{"compound": "Au2Cu2Sn", "space_group": "I4mm", "system": "neutral Cu vacancy (9-fold site), 25-atom cell, from the pure elements", "method": "PBEsol", "formation energy [eV]": 0.01}
{"compound": "In3GaN2As2", "space_group": "Amm2", "system": "neutral N-on-As antisite, 32-atom cell, from the pure elements", "method": "HSE06", "remark": "doubtful: it includes the strain energy of another functional's geometry", "formation energy [eV]": 0.71}
{"compound": "Ga8N3P3Sb2", "space_group": "Pm, #6", "system": "neutral gallium vacancy (site 2 of 8), 32-atom supercell, referenced to the pure elements", "method": "PET-MAD-S 1.6 (machine-learned potential)", "formation energy [eV]": 2.29}
{"compound": "PdSrSb", "space_group": "I41md, #109", "system": "neutral antimony vacancy, 30-atom supercell, referenced to the pure elements", "method": "SG4", "remark": "doubtful: it includes the strain energy of another functional's geometry", "formation energy [eV]": 2.96}
{"compound": "AlGaCu", "space_group": "P4/nmm, #129", "system": "neutral gallium vacancy, 24-atom supercell, referenced to the pure elements", "method": "r2SCAN+SOC", "formation energy [eV]": 1.63}
{"compound": "Ta3HfC4", "space_group": "Cmmm, #65", "system": "neutral hafnium vacancy, 32-atom supercell, referenced to the pure elements", "method": "PBEsol", "formation energy [eV]": 5.66}
{"compound": "Pb7S5SeTe", "space_group": "Imm2, #44", "system": "neutral selenium self-interstitial, 28-atom supercell, referenced to the pure elements", "method": "LDA", "remark": "doubtful: it includes the strain energy of another functional's geometry", "formation energy [eV]": 0.72}
{"compound": "ordered Mg0.125Cd0.25Zn0.625O", "space_group": "Pm, #6", "system": "neutral cadmium vacancy (site 1 of 2), 32-atom supercell, referenced to the pure elements", "method": "PBEsol", "remark": "doubtful", "formation energy [eV]": 4.52}
{"compound": "Pt5SSe9", "space_group": "P3m1", "system": "neutral Se vacancy (site 1 of 9), 45-atom cell, from the pure elements", "method": "r2SCAN+D3(BJ)", "formation energy [eV]": 2.01}
{"compound": "InFe2Hf3", "space_group": "P4/mmm, #123", "system": "neutral hafnium self-interstitial, 24-atom supercell, referenced to the pure elements", "method": "PET-OMat-S (machine-learned potential)", "formation energy [eV]": 6.22}
{"compound": "Rh2CoAl4", "space_group": "P4/mmm", "system": "neutral Rh-on-Co antisite, 28-atom cell, from the pure elements", "method": "LDA", "remark": "doubtful: it includes the strain energy of another functional's geometry", "formation energy [eV]": -0.99}
{"compound": "Al2ScSi", "space_group": "I-4m2, #119", "system": "neutral scandium vacancy, 36-atom supercell, referenced to the pure elements", "method": "r²SCAN", "remark": "doubtful", "formation energy [eV]": 2.19}
{"compound": "Pd2LaCaAs2", "space_group": "P-3m1, #164", "system": "neutral palladium vacancy, 24-atom supercell, referenced to the pure elements", "method": "HSE06", "remark": "doubtful: it includes the strain energy of another functional's geometry", "formation energy [eV]": 1.48}
{"compound": "Cs2Cu2SSe", "space_group": "Amm2", "system": "neutral S vacancy, 36-atom cell, from the pure elements", "method": "r²SCAN", "formation energy [eV]": 3.82}
{"compound": "NiC2N2S2", "space_group": "C2/m, #12", "system": "neutral carbon self-interstitial, 42-atom supercell, referenced to the pure elements", "method": "HSE06", "remark": "doubtful: it includes the strain energy of another functional's geometry", "formation energy [eV]": 3.35}
{"compound": "ordered Ga0.25Al0.75As0.5Sb0.5", "space_group": "R3m, #160", "system": "neutral gallium antisite on the antimony site (next to 3 Al and 1 Ga), 32-atom supercell, referenced to the pure elements", "method": "SG4", "remark": "doubtful", "formation energy [eV]": 1.24}